DFT results

1. CsRbO (cesium rubidium oxide) (F-43m), -1.5% biaxial strain in the (001) plane: DFT-PBE electron effective mass 0.34 electron masses
2. α-quartz silicon dioxide (P3221), -0.5% biaxial strain in the (0001) plane: DFT (LDA) electron effective mass 0.49 electron masses; vs observed: SiO2 (amorphous): electron mass 0.5 m_e (film, tunnelling effective mass, thermally grown thin oxide, Fowler-Nordheim tunnelling)
3. Sc2AlN3 (Immm), +1% biaxial strain in the (001) plane: DFT (r2SCAN) (remark: doubtful) electron effective mass 0.35 electron masses
4. Na6LiAuS4 (sodium lithium gold sulfide) (C2/m): DFT-PBEsol electron effective mass 0.42 electron masses
5. Ti2Si3C5 (R3m), +0.8% uniaxial strain along [1-100]: DFT (r2SCAN) (remark: doubtful) electron effective mass 0.75 electron masses
6. SnGeSi2O8 (Immm): DFT-PBEsol electron effective mass 0.30 electron masses
7. Ga4TeSe2S (R3m): r²SCAN+D4 electron effective mass 0.15 electron masses
8. ordered Sc0.8In0.2N (R-3m): DFT-PBE electron effective mass 0.39 electron masses
9. ordered Hf0.5Zr0.5S2 (P2/m), +1% biaxial strain in the (100) plane: WC (remark: doubtful) electron effective mass 0.58 electron masses
10. Ga3Al2Sb5 (C2): PBE+D3(BJ) electron effective mass 0.04 electron masses
11. ordered Sc0.5Al0.5N (R-3m): DFT-PBEsol electron effective mass 0.35 electron masses
12. InAl2P3 (indium aluminum phosphide) (P3m1), -1.2% biaxial strain in the (0001) plane: DFT-PBE electron effective mass 0.34 electron masses
13. SnWO5 (tin tungsten oxide) (I4mm): DFT (LDA) electron effective mass 0.91 electron masses
14. InGaAl2O6 (indium gallium aluminum oxide) (P-3m1): WC electron effective mass 0.28 electron masses
15. HFeO2 (P-1), at 4 GPa: DFT-PBEsol (remark: doubtful) electron effective mass 4.75 electron masses
16. Ba3SrTa2O9 (P63/mmc): DFT (r2SCAN) (remark: doubtful) electron effective mass 1.27 electron masses
17. AlH3 (R-3c): DFT (r2SCAN) electron effective mass 0.33 electron masses
18. lead(II) selenide, atomically thin sheet, -0.5% uniaxial strain in its plane, at right angles to a shortest lattice vector: DFT-PBEsol electron effective mass 0.11 electron masses
19. delafossite AuAlO2 (R-3m): DFT-PBE electron effective mass 0.52 electron masses
20. CoHfO3 (cobalt hafnium oxide) (R-3): DFT-PBE (remark: doubtful: the gap is so narrow that the bands may be inverted) electron effective mass 1.80 electron masses
21. WMoS2Se2 (P3m1), at 0.5 GPa: DFT-PBE electron effective mass 0.53 electron masses
22. ordered W0.75Mo0.25Se2 (Imm2), +0.5% biaxial strain in the (001) plane: GFN1-xTB (tight binding) (remark: doubtful) electron effective mass 0.76 electron masses
23. Ti3SnO8 (C2/m), +2.4% biaxial strain in the (001) plane, other dimensions held: DFT-PBE electron effective mass 0.72 electron masses
24. W3MoO12 (P4mm), at 16 GPa: DFT-PBEsol (remark: doubtful) electron effective mass 0.22 electron masses